Within ωB97M-V//ωB97X-D3(BJ), the gas-phase DEA channel Ta(SH)5 + e⁻ → Ta(SH)4⁻ + SH (remark: not checked against measurements; a ground state's spin is unsure; spin-contaminated) is found to have a thermodynamic threshold energy at 0 K of 0.93 eV.
Within ωB97M-V//ωB97X-D3(BJ), the gas-phase ion-pair formation e⁻ + ZrCl4(SMe2) → ZrCl4⁻ + Me2S⁺ + e⁻ (remark: not checked against measurements) is found to have a thermodynamic threshold energy at 0 K of 7.64 eV.